DFT results

1. NbW (R-3m): MACE-MPA-0 (machine-learned potential) energy relative to the Cmmm phase 399.1 meV per atom
2. Cd2GeSiO6 (R3), +2.4% [0001] uniaxial strain, lateral dimensions fixed: HSE computed E_g 3.54 eV